First-principles data

CsAgMoS₄ (space group P2, monoclinic), (010) surface; r2SCAN+rVV10; surface energy γ 0.2 J/m²
CuNb₂Br₂F₁₂ (space group P1̄, triclinic), (011) surface; r2SCAN+rVV10; surface energy γ 0.2 J/m²
NaPd₂Pb (space group Fm3̄m, cubic), (111) surface; r2SCAN+rVV10; surface energy γ 0.8 J/m²
φ-Mn₃Al₁₀, (0001) surface; r2SCAN; surface energy γ 1.4 J/m²
half-Heusler TiIrAs, (110) surface; PBEsol; surface energy γ 2.0 J/m²
Pt2Al3Si (space group Pmma), (301) surface; r2SCAN; surface energy γ 1.4 J/m²
Cs₇Sc₄VS₁₂ (space group P3m1, trigonal), (101̄0) surface; r2SCAN; surface energy γ 0.2 J/m²
K₁₂Ga₅Ge₇H₄₁ (space group Pm, monoclinic), (001) surface; r2SCAN; surface energy γ 0.1 J/m²